- BaPbV2Se6 (P-6m2), at 4 GPa: PET-OMat-S (machine-learned potential) volume per atom 23.0 A^3/atom